Sr₈As₅I (I-4)
functional: r2SCAN+rVV10
net magnetic moment μ: 0.00 μB per atom

AgCdGaSe₃ (Cm)
functional: HSE06 hybrid DFT
net magnetic moment μ: 0.00 μB per atom

Hf₂CoCuGe₂ (Pmc2₁)
functional: r2SCAN meta-GGA
net magnetic moment μ: 0.00 μB per atom

Nb₆Ni₇ μ phase
functional: r2SCAN meta-GGA
remark: the magnetic order is undecided
net magnetic moment μ: 0.00 μB per atom

Ag8Hg4Sn3TcSe16 (Cm)
functional: r2SCAN+rVV10
remark: the magnetic order is undecided
net magnetic moment μ: 0.00 μB per atom

Hf₄NbC₅ (I4/mmm)
functional: r2SCAN meta-GGA
net magnetic moment μ: 0.00 μB per atom

Lu2MnZrO6 (P21/c)
functional: r2SCAN+U
net magnetic moment μ: 0.00 μB per atom

Cs₈CaMg₃(SeO₄)₈·24H₂O (P-1)
functional: r2SCAN meta-GGA
net magnetic moment μ: 0.00 μB per atom

BaGa₂GeS₆ (P1)
functional: r2SCAN+rVV10
net magnetic moment μ: 0.00 μB per atom

BaAg₄Ga₂ (Cmmm)
functional: r2SCAN meta-GGA
net magnetic moment μ: 0.00 μB per atom

LiBa₄CaSi₈B₄O₂₈ (Fmm2)
functional: DFT (PBEsol)
remark: the magnetic order is undecided
net magnetic moment μ: 0.02 μB per atom

PtNb₈Se₂₀ (C2/m)
functional: r2SCAN+rVV10
net magnetic moment μ: 0.00 μB per atom

Ba₂Y₂O₅ (C2/m)
functional: r2SCAN meta-GGA
net magnetic moment μ: 0.00 μB per atom

Zr₃Sb (I-4)
functional: r2SCAN+rVV10
net magnetic moment μ: 0.00 μB per atom

Bi₇AlV₂₄O₇₂ (C2)
functional: r2SCAN meta-GGA
net magnetic moment μ: 0.00 μB per atom

CaHf₃N₄ (P6₃/mmc)
functional: DFT (PBEsol)
net magnetic moment μ: 0.00 μB per atom

Hf₁₀In₃Sb₃ (P-62m)
functional: r2SCAN+rVV10
net magnetic moment μ: 0.00 μB per atom

Ag₂HgSnTe₄ (I-42m)
functional: HSE06 hybrid DFT
net magnetic moment μ: 0.00 μB per atom

ScGe (Pnma)
functional: r2SCAN meta-GGA
net magnetic moment μ: 0.00 μB per atom

ordered Mg₀.₇₅Cd₀.₂₅Te₀.₉₃₇₅Se₀.₀₆₂₅ (R3m)
functional: HSEsol
net magnetic moment μ: 0.00 μB per atom

NaCaMnO₄ (Pnma)
functional: r2SCAN+U
net magnetic moment μ: 0.00 μB per atom

LaPt₂Al₃ (P6/mmm)
functional: r2SCAN meta-GGA
net magnetic moment μ: 0.00 μB per atom

Fe₇Al₁₂ (P-1)
functional: DFT (PBEsol)
net magnetic moment μ: 0.00 μB per atom

Hf₆N₅ (C2/m)
functional: r2SCAN+rVV10
net magnetic moment μ: 0.00 μB per atom

CuNi₂O₄ (P-1)
functional: r2SCAN meta-GGA
net magnetic moment μ: 0.14 μB per atom

orthorhombic LaCrO₃
functional: r2SCAN+rVV10
net magnetic moment μ: 0.00 μB per atom

HoGa (Pm-3m)
functional: r2SCAN meta-GGA
remark: 4f moments left out
net magnetic moment μ: 0.00 μB per atom

NiPt₇ (Fm-3m)
functional: r2SCAN meta-GGA
net magnetic moment μ: 0.00 μB per atom

Y₁₇Ir₆AsO₃₆ (P1)
functional: r2SCANh
net magnetic moment μ: 0.00 μB per atom

Hg₈Cd₇SnO₁₆ (C2/m)
functional: HSE06 hybrid DFT
net magnetic moment μ: 0.00 μB per atom

AgCu7In8Te16 (I-4)
functional: HSEsol
net magnetic moment μ: 0.00 μB per atom

Cs₂RbYF₆ (Fm-3m)
functional: r2SCAN meta-GGA
net magnetic moment μ: 0.00 μB per atom